DFT results

Crystal	Symmetry	System	Functional	Remark	Result
W₂Nb₂S₅Se₃	No. 1	P on the Se site (site 1 of 3), 1/6 substitution	optB88-vdW	-	density of states within about 0.4 eV of the Fermi level 0.535 states/eV per atom
MgCoCrS4	Imma	P substituting for S (next to 2 Co, 1 Cr and 1 Mg), 1 in 16	DFT (r2SCAN)	doubtful	net spin moment of the cell 11 μB
bcc Au	-	substitutional Sb impurity, 1/32 substitution	DFT (PBEsol)	-	density of states within about 0.4 eV of the Fermi level 0.297 states/eV per atom
MoV₄Zr	No. 216	neutral Mo vacancy, relative to the pure elements, supercell of 24 atoms	MACE-MPA-0 (machine-learned potential)	-	defect formation energy 4.30 eV
marrite (PbAgAsS₃)	-	(001) facet, 10.8-Å-thick slab	TM	-	electron affinity 3.71 eV
CuNiIrBa	No. 160	(112̄0) facet, 6.3-Å-thick slab	rMS-RPBEl	doubtful: it includes the strain energy of another functional's geometry	surface energy 1.33 J/m²
GaTi₃	-	slab model of the (111) surface, about 9 Å thick, with aluminum in place of the outermost gallium	optB86b-vdW+SOC	-	work function 4.60 eV
AlCoIrHf	No. 119	-	DFT (PBEsol)	-	net moment 0.25 μB per atom
TlMg₂	No. 157	neutral Tl vacancy (site 1 of 2), periodic cell with 54 atoms	r²SCAN-L	-	density of states within about 0.4 eV of the Fermi level 0.389 states/eV per atom
AlGa₇P₂As₆	No. 160	Zn on the Ga site (site 4 of 7), 1/21 substitution	MACE-MPA-0 (machine-learned potential)	-	substitution energy 0.21 eV
CdHg4SeTe4	Imm2	(100) surface, 9.1 Å film	HISS	-	electron affinity 4.23 eV
GaNi₂Ca	No. 12	-	DFT (r2SCAN)	-	lattice constant a 9.047 Å; lattice constant b 5.220 Å; lattice constant c 8.368 Å
NbTaK₂O₆	No. 44	neutral O vacancy (site 1 of 3), periodic cell with 30 atoms	DFT (r2SCAN)	-	mean outward shift of the defect site's first shell of neighbours 0.178 Å; largest shift of a host atom 0.255 Å
TaZr₂HfS₈	No. 12	Se on the S site (site 3 of 4), 1/16 substitution	r²SCAN+D3(BJ)	-	density of states within about 0.4 eV of the Fermi level 0.285 states/eV per atom
CoPt4	I4/m	(110) surface, 8.6 Å film	hybrid DFT (HSE06)	-	density of states within about 0.2 eV of the Fermi level 0.392 states/eV per atom; spin polarisation near the Fermi level -31.70 %; largest spin moment on one atom 2.520 μB
SnGe₂	No. 74	(110) facet, film thickness: 6.0 Å, termination: H	hybrid DFT (HSE06)	-	electron affinity 2.80 eV
Rh₂FeS₄	No. 141	-	hybrid DFT (HSE06)	doubtful: it relaxed to a cell whose proportions differ from the given one's by over 8%	density of states within about 0.4 eV of the Fermi level 0.213 states/eV per atom
CrMo₃C₄	No. 44	(100) facet, 5.7-Å-thick slab	DFT (PBEsol)	-	work function 4.32 eV
Ti2Mn2VNiAl2	P-4m2	-	DFT (r2SCAN)	-	net moment 0.89 μB per atom
HfTiSnS6	R3	Sc substituting for Hf, 1 in 4	HSE06+D3(BJ)	-	calculated widest gap near the Fermi level 0.770 eV; calculated gap between filled and empty levels 0.000 eV
In₃Pt₂	No. 164	Pd on the In site (6-fold site), 1/18 substitution	DFT (PBEsol)	-	substitution energy 0.56 eV
AuCa₂O₂Br	No. 166	-	WC	doubtful: it includes the strain energy of another functional's geometry	energy of formation -2.20 eV per atom
Zr3Ni8Al	Cm	neutral Zr vacancy (next to 3 Al, 12 Ni and 1 Zr), 36-atom cell, from the pure elements	SevenNet-l3i5 (machine-learned potential)	-	defect formation energy 1.80 eV
Ga₆RhSr₂	No. 164	-	WC	-	density of states within about 0.2 eV of the Fermi level 0.454 states/eV per atom